Calculated properties

According to RPBE, RuTiSn (space group No. 186) (using the CuTiSn cell parameters) has a calculated band gap of 0.00 eV.

At the MACE-MPA-0+D3(BJ) (machine-learned potential) level, Bi2FeAlO6 (space group No. 146) shows a lowest zone-centre optic mode frequency (negative when imaginary) of 83.52 cm⁻¹.

According to LDA, CaZrMn2Co2 (space group Imm2) (-1% biaxial strain in the (001) plane) has a DOS within ~0.2 eV of EF of 1.178 states/eV per atom, a spin polarization near the Fermi level of -5.69 % and a largest on-site spin moment of 1.374 Bohr magnetons.

According to MACE-MPA-0 (machine-learned potential), marcasite-type ruthenium diarsenide (remark: without LO-TO splitting) has an ω_max(Γ) of 262 cm⁻¹.